With GGA-PBEsol, we obtain for Mg2Zn2S3Se [P3m1] (in the unit cell of Cd2Zn2S3Se) a C33 of 101.2 GPa, a C44 of 18.87 GPa, a Poisson's ratio from the Hill-averaged bulk and shear moduli of 0.304, an isotropic aggregate V_P of 5.045 km/s, an aggregate shear-wave velocity V_S of 2.678 km/s and a θ_D from the mean sound velocity of 314.8 K.

With r²SCAN, we obtain for Na2TaNbO6 [R3] a C33 of 220.7 GPa and a C44 of 55.13 GPa.

Calculations on hexagonal Na3P [P63/mmc] with GGA-PBEsol yield a C33 of 61.95 GPa, a C44 of 11.23 GPa, a Poisson's ratio from the Hill-averaged bulk and shear moduli of 0.253, an isotropic aggregate V_P of 5.081 km/s, an aggregate shear-wave velocity V_S of 2.921 km/s and a θ_D from the mean sound velocity of 339.2 K.

With LDA, we obtain for rhombohedral KAsF6 a C33 of 83.89 GPa, a C44 of 13.17 GPa, a Poisson's ratio from the Hill-averaged bulk and shear moduli of 0.279, an isotropic aggregate V_P of 4.017 km/s, an aggregate shear-wave velocity V_S of 2.223 km/s and a θ_D from the mean sound velocity of 319.4 K.